Computed values

Task: estimate the rev-vdW-DF2 result for the band of the O-H stretch of OH bonded to Hf (the 3rd highest in wavenumber of 3 such; one mode per cell) at the reacting site before the step Hf-O-H* + GaMe3 → Hf-O-GaMe2* + CH4 (earlier: HfCl4 binds at O-H and loses Cl as HCl, then H2O replaces the grafted group's Cl with OH, releasing HCl (three times)) on OH-terminated α-cristobalite SiO2(101) with 4.9 single Si-OH groups per nm² (simulation cell of 1.6 nm²).
Answer: ⟨d⟩ of the stretching bonds 0.973 angstrom

Task: estimate the r²SCAN+rVV10 result for the band of the symmetric Si-Cl stretch of Cl bonded to Si (mixed with the Si-Si stretch of Si bonded to three Cl and Si; motion of the slab's own bonds; one mode per cell) at the reacting site after the step Si-H* + SiCl4 → Si-SiCl3* + HCl on Si(100)-(2×1)-H phase with all dimers doubly occupied as H–Si–Si–H (simulation cell of 1.2 nm²) (remark: the product may have lower forms).
Answer: ⟨d⟩ of the stretching bonds 2.049 angstrom and axial component of the bond's Cartesian interatomic force constant 14.5 eV/Å²

Task: estimate the r²SCAN+rVV10 result for the band of the antisymmetric Si-N stretch of N bonded to Hf and two Si (one mode per cell) at the reacting site after the step N-H* + HfBr4 → N-HfBr3* + HBr on β-Si3N4(0001) surface terminated with 6.0 NH2 and 6.0 NH per nm² (simulation cell of 1.5 nm²) (remark: the product may have lower forms).
Answer: ⟨d⟩ of the stretching bonds 1.704 angstrom, axial component of the bond's Cartesian interatomic force constant 19.1 eV/Å² and band composition (share of the assigned motion) 59 %

Q: What does r²SCAN+rVV10 give for the band of the Hf-O stretch of OH bonded to Hf and In (mixed with the bend of OH bonded to Ga and In; one mode per cell) at the reacting site before the step O-H* + O-HfCl3* → (O)2HfCl2* + HCl (earlier: HfCl4 binds at O-H and loses Cl as HCl) on a-InGaZnO4 terminated by OH at an areal density of 6.9 nm⁻² (simulation cell of 1.2 nm²) (remark: one small patch, and a learned potential made the glass)?
A: The ⟨d⟩ of the stretching bonds is 2.048 angstrom, the axial component of the bond's Cartesian interatomic force constant is 10.5 eV/Å² and the band composition (share of the assigned motion) is 51 %.

Q: What does rev-vdW-DF2 give for the band of the antisymmetric Ru-O stretch of O bonded to four Ru (the lower in wavenumber of 2 such; one mode per cell) at the reacting site after the step RuCp2 → Ru(C5H5)* + C5H5* on Ru(0001) covered by a quarter monolayer of hcp-hollow O in a (2×2) structure (simulation cell of 1.0 nm²) (remark: another conformer than in r2SCAN+rVV10; the product may have lower forms)?
A: The ⟨d⟩ of the stretching bonds is 2.061 angstrom.